Computed values

La4Al5Br2 in Cmmm
functional: r2SCAN
imaginary dielectric function ε2 (interband only) at 3 eV: 8.3
imaginary dielectric function ε2 (interband only) at 5 eV: 7.6